r²SCAN+rVV10 predicts that the Wulff shape of monoclinic (P21/c) Hf0.5Zr0.5O2 (with water at a chemical potential of -1.5 eV from a free molecule's energy at 0 K, built from the faces (-101), (-111), (001), (010), (011), (100), (101), (110), (111)) (remark: not checked against measurements) has an area share of the (111) faces of 20 %.